Calculated properties

A hydroxyl's H at interstitial H (charge +1) in amorphous indium-zinc oxide (1:2 In:Zn) was studied in HSE06 on r2SCAN geometries (remark: such values missed their lab check, which had only other elements; a learned potential made the glass; some sites aren't minima in HSE06; some sites include a lasting rearrangement of the glass), where its site-averaged ²H NMR quadrupolar coupling magnitude C_Q (8 sites) equals 0.218 MHz, its ²H quadrupole coupling e²qQ/h (C_Q), smallest magnitude among 8 sites equals 0.133 MHz, its magnitude of the ²H NQCC C_Q, highest of 8 sites equals 0.304 MHz and its site-to-site variation in the absolute ²H quadrupole coupling constant C_Q (1σ, 8 sites) equals 0.062 MHz.

Within transition-state theory on CCSD(T)//PBE0-D3(BJ), the gas-phase reaction SiH3(CF3) → SiH2 + CHF3 (remark: not checked against measurements) is found to have a log10[k∞(200 °C)/s⁻¹] of -19.9, a log10[k∞(300 °C)/s⁻¹] of -14.0 and a log10[k∞(400 °C)/s⁻¹] of -9.9.

Within r2SCAN meta-GGA, As incorporated on the In sublattice in GaInZnO<sub>4</sub> [R3m, #160] (ordered host, defect in charge state +2) is found to have an As off-site displacement Δr of 0.02 Å.

Within B2GP-PLYP-D3(BJ)//ωB97X-D3(BJ), the loss of CF<sub>3</sub> from As(CF<sub>3</sub>)<sub>2</sub> to give As(CF<sub>3</sub>) in the gas phase (remark: not checked against measurements) is found to have a BDE(0 K) of 2.38 eV.

Within ωB97M-V/SMD//B3LYP-D4, the reaction H<sub>2</sub>O<sub>2</sub> + GeH(GeH<sub>3</sub>)(SiH<sub>3</sub>)<sub>2</sub> → H<sub>2</sub>O + GeH(SiH<sub>3</sub>)<sub>2</sub>(OGeH<sub>3</sub>) in aqueous solution (non-ionized species at 1 mol·L⁻¹ in pure water, solvent not modeled explicitly) (remark: checked against only a few measurements) is found to have a Gibbs free energy of reaction at 25 °C of -329.8 kJ mol⁻¹ and an electronic energy change of the reaction of -342.6 kJ mol⁻¹.

An O atom (bonded to 1 In, 1 Ga and 1 Zn at 1.85 to 2.10 Å) in amorphous 2:2:1 indium-gallium-zinc oxide (quenched structure 3, no defects) was studied in LAK on r2SCAN geometries (remark: such values missed their lab check; a learned potential made the glass), where its NQCC C_Q for ¹⁷O equals 4.67 MHz.

C on N's site next to interstitial H in wurtzite AlN [P63mc] (charge 0, Cs symmetry, local vibrational mode: the only one, mainly a stretch of C-H) was studied in RPBE at r2SCAN's lattice, where its harm. freq. equals 2968 cm^-1.

Ga incorporated on the Ti sublattice in rutile (TiO<sub>2</sub>) was studied in DD-RSH-CAM (remark: this method missed its lab check), where its donor level (+1/0) above E<sub>v</sub> equals 0.59 eV, its donor ionization energy (+1/0) equals 3.49 eV, its acceptor ionization energy (0/−1) equals 0.93 eV and its acceptor level (0/−1) below E<sub>c</sub> equals 3.16 eV.